Simulation summary

We ran HSE on a S-on-As substitution (S_As) in ordered In0.25Al0.75As [P-43m] (chemically ordered alloy) and found that its distance from the S atom to its nearest neighbour, Al (charge -1) is 2.28 Å and its displacement of the S atom from the lattice site (charge -1) is 0.61 Å.

We ran harmonic transition-state theory on optB88-vdW//rev-vdW-DF2 on the reaction Mo(CO)6* → Mo(CO)5* + CO* on Mo(110) precovered with 9.1 CO per nm² (1.75 nm² cell) (remark: the same calculation in rev-vdW-DF2 missed its lab check on clean surfaces' barriers; any barrier to entering the layer is left out; may be too fast, as any rise to the separated fragments isn't counted) and found that its log10 of the reaction probability per collision from the gas (300 °C, if the layer doesn't block it) is 0.0.

When the reaction Ge-S + H2S → Ge-SH + H-S of one molecule with one Ge-S bond in GeS2 with an amorphous structure (one site picked for a low-lying product, d(Ge–S) = 2.42 Å, ∠Ge–S–Ge = 89°, attacked Ge bound to 2 S, leaving S to 2 Ge) is calculated with r2SCAN+rVV10 (remark: a learned potential made the glass; the search may have missed a lower form), the computed gap of the cell at Γ (in the product) is 1.40 eV.

We ran DLPNO-CCSD(T)/CBS//B3LYP-D4 plus ωB97M-V/SMD solvation on the aqueous cleavage of the Si-N bond of Si(OH)3-NHSiH3 (a cluster model of silicon nitride) by water (1 further explicit water, in pure water, associative path) (remark: this method missed its lab check; in ωB97M-V/SMD it lies below a neighboring minimum, so is no barrier from that side) and found that its Gibbs energy of the second transition state relative to the separated reactants (Si-N breaks, 25 °C) is 31.1 kJ/mol.

We ran HISS on Cl_O in amorphous Ga-Zn oxide (Ga:Zn = 2:1) (O site, first coordination shell in the undefected structure: 2 Ga (1.83, 1.84 Å) + 1 Zn (2.02 Å)) (remark: a learned potential made the glass; not checked against measurements; one site in one model; one of its charges may have a lower form; includes a lasting rearrangement of the glass) and found that its transition level below conduction band (+1/-1) is 0.24 eV.

When gaseous S(NMe2)2 (name: bis(dimethylamido)sulfur) is calculated with r2SCAN-D4//ωB97X-D3(BJ) (remark: not checked against measurements; the ion is at best metastable), the adiabatic electron affinity (the anion is in loosely held pieces) is -0.16 eV and the anion vertical detachment energy (the anion is in loosely held pieces) is 2.02 eV.

When the reaction Al-O + H2O → Al-OH + H-O of one molecule with one Al-O bond in amorphous LaAlO3 (at one 1.73 Å bond picked as typical, with the attacked Al bonded to 4 O, and the leaving O to 2 Al and 2 La at angles of 84°, 118° and 131° to the bond) is calculated with r2SCAN on r2SCAN+rVV10 geometries (remark: barely checked against measurements; a learned potential made the glass; other bonds change too; probably about 0.2 eV too low, to judge by coupled cluster on molecules; the search is unsure in glasses with a metal; includes the molecule's move from another atom, where it may react more easily; the attacked bond doesn't fully break), the activation barrier (from the molecule's lowest state beside the bond) is 1.47 eV.

When H interstitial in amorphous In-Ga-Zn-O (In:Ga:Zn = 5:1:6) (sample #2 (162 atoms), Fermi level at the CBM, relative to ½H2) is calculated with DD-PBE0 (remark: a learned potential made the glass; the activation energy is too high, to judge by measurements), the lowest formation energy plus long-range migration barrier (charge +1) is 0.14 eV.

When HCOOH(ads) → COOH(ads) + H(ads) on acetylacetonate-covered Ir(111) (3.1 ligands/nm²) (1.61 nm² cell, acac: acetylacetonate) is calculated with rev-vdW-DF2 (remark: this method missed its lab check on clean surfaces' barriers; the layer has a lower arrangement that the search missed; counts from the reactant's rearranged layer; the top may be too high, as its layer is in a higher form than the reactant's; the search may have missed a lower arrangement of the layer; any barrier to entering the layer is left out), the energy of the transition state relative to the gas-phase reactant is 0.03 eV.

We ran transition-state theory with Eckart tunneling on ωB97M-V//ωB97X-D3(BJ) on the protolytic elimination of H2 from SiHCl3 + CH3CH2OH to form SiCl3OCH2CH3 in the gas phase (remark: this method missed its lab check on rates) and found that its log10 of the reaction probability per collision (100 °C, high-pressure limit) is -20.6, its log10 of the reaction probability per collision (200 °C, high-pressure limit) is -17.6, its log10 of the reaction probability per collision (300 °C, high-pressure limit) is -15.6 and its log10 of the reaction probability per collision (400 °C, high-pressure limit) is -14.1.

When gaseous GeH3(OiPr) (name: isopropoxygermane) is calculated with binary-encounter-Bethe (BEB) theory on G0W0 levels//ωB97X-D3(BJ) (remark: not checked against measurements), the electron-impact ionization rate coefficient (Maxwellian electrons, kT = 2 eV) is 2.5e-16 m³/s, the electron-impact ionization rate coefficient (Maxwellian electrons, kT = 3 eV) is 2.4e-15 m³/s, the electron-impact ionization rate coefficient (Maxwellian electrons, kT = 5 eV) is 1.8e-14 m³/s and the electron-impact ionization rate coefficient (Maxwellian electrons, kT = 10 eV) is 1e-13 m³/s.

We ran r2SCAN on HSE06 geometries on As on Si's site next to vanadium (V, which isn't a vacancy) on Si's site in 4H-SiC [P63mc] (4H polytype, charge +1, spin 1/2, on the hexagonal site of Si and the quasi-cubic site of Si, about Cs symmetry, nucleus: C with 3 Si at 1.87 Å and 1 V at 1.97 Å, 1.97 Å from the atom with the most spin) (remark: in a test radical the isotropic part was over 25% off the all-electron value) and found that its isotropic ¹³C hyperfine coupling a is -12.9 MHz and its axial ¹³C hyperfine coupling b (A∥ = a + 2b) is 1.51 MHz.

We ran detailed balance with unit sticking on r2SCAN+rVV10//rev-vdW-DF2 on Ru(C2H5)Cp(CO)2 adsorbed on Ru(10-11) (remark: the same calculation in rev-vdW-DF2 missed its lab check on binding energies; some starts fell apart, so it may be short-lived) and found that its log10 of the desorption rate constant in s⁻¹ (200 °C) is -24.6, its log10 of the desorption rate constant in s⁻¹ (300 °C) is -16.8 and its log10 of the desorption rate constant in s⁻¹ (400 °C) is -11.3.

When the aqueous cleavage of the Si-O bond of Si(OH)2F-OSi(OH)3 (a cluster model of SiO2) by HF2⁻ (4 further explicit waters, etchant at 1 mol/L, associative path) is calculated with r2SCAN-D4/SMD//B3LYP-D4 (remark: this method missed its lab check; the vibrations don't confirm a saddle), the Gibbs energy barrier at 25 °C (largest rise from the reactants or any minimum reached first) is 42.6 kJ/mol and the log10 of the Eyring rate per bond in s⁻¹ (25 °C, 1 mol/L of etchant) is 5.3.

We ran HSE06//r2SCAN+rVV10 on the reaction H(surface) + HBr(g) → Br(surface) + H2(g) on germanium (110), monolayer hydrogen-terminated (one H per top Ge atom), after 2.2 H per nm² are replaced by bromine (A = 1.36 nm² per surface cell) (remark: r2SCAN+rVV10 missed its lab check on metals) and found that its mean reaction energy (from zero up to this coverage) is -0.66 eV and its mean reaction energy (from 0.7 per nm² up to this coverage) is -0.65 eV.

We ran r²SCAN on the C_Si defect near the SiO2/4H-SiC(11-20) interface after nitridation of the SiO2 (6.8 Å from interface 1, 4H-SiC side) (remark: one site in one model; shallow levels aren't counted) and found that its stable charge across the gap of 4H-SiC is 0.00 e.